- Mn substituting for Ru at the Σ5 (210)[001] symmetric tilt grain boundary in CsCl-type RuAl, substituting for Ru 0.5 Å from the boundary plane, one solute atom per 1.19 nm²: r2SCAN (remark: not checked against measurements) segregation energy from a substitutional site in bulk RuAl (negative if bound) -0.03 eV
- clean Ir(100) surface after uptake of 13.6 O atoms/nm², lateral cell area of 1.18 nm²: r2SCAN+rVV10 number of broken back bonds in the cell 0
- hexagonal GaN, Mg_Ga–Li_Ga center, charge -1, C1 but nearly Cs symmetry, local vibrational mode: the highest of 5, mostly of atoms other than the defect's Li, in a phonon gap: r2SCAN (remark: its lab check passed, but had no case like this; a nearby empty level may soften the modes too much) isotope shift of the harmonic wavenumber (⁶Li in place of ⁷Li at the defect's Li) 2.6 cm-1
- amorphous In-Ga oxide (In:Ga = 1:1), O atom (bonded to 2 In and 1 Ga at 1.82 to 2.13 Å), defect-free, quenched sample 5: r2SCAN (remark: such values missed their lab check; a learned potential made the glass) quadrupole coupling C_Q of ¹⁷O 4.95 MHz, field-gradient asymmetry η 0.73
- pristine rutile TiO₂(110), surface Ti atom (bonded to 5 O, and to O of the adsorbate; 1.3 Å below the adsorbate-free surface's top heavy atom; one of 2 alike) beside reacted HCOOH (split into CHO2 (on Ti) and H (on O)), coverage = 0.87/nm2: r2SCAN on r2SCAN+rVV10 geometries (remark: other products may be lower) Bader charge of Ti (ground state) 2.34 e
- isolated Pt adatom at the A-type step (square microfacet) of Cu(111): transition-state theory on RPBE with r2SCAN+rVV10's prefactor (remark: the same calculation in r2SCAN+rVV10 missed its lab check on barriers; the adatom is metastable, as it's lower once it enters or rearranges the surface; the prefactor is assumed, and may be tenfold off; only a scale, as the barrier is under 3 kT) rate per path of descending the step by exchange (250 °C) 7.3e+10 s⁻¹, rate per path of descending the step by exchange (400 °C) 1.4e+11 s⁻¹
- (2×1)-reconstructed Si₀.₅Ge₀.₅(100) with each dimer atom capped by a single H, surface Si atom (bonded to 2 Si and Ge, and to Al of the adsorbate; level with the adsorbate-free surface's top heavy atom) beside the adsorbed product of the step Si-H* + AlMe2(OiPr) → Si-AlMe(OiPr)* + CH4, coverage = 0.82/nm2: r2SCAN on r2SCAN+rVV10 geometries (remark: one random arrangement of the alloy; the product may have lower forms) Bader charge of Si (ground state) -0.43 e, Bader charge of Si (with the core hole, counting its charge) -1.39 e
- alpha-Al₂O₃ [R3̄c], Agᵢ, lowest-energy structure taken separately for each charge: DD-r2SCAN (remark: the same atoms are lower as another defect; not checked against measurements) relaxation volume (charge +1, Fermi level at the valence band top) 18.0 Å³, relaxation volume (charge +1, Fermi level at the conduction band bottom) 26.1 Å³, slope of the formation energy with tensile biaxial strain in the (001) plane (charge +1, Fermi level at the valence band top) -288 meV/%, slope of the formation energy with tensile strain under uniaxial stress along [100] (charge +1, Fermi level at the valence band top) -102 meV/%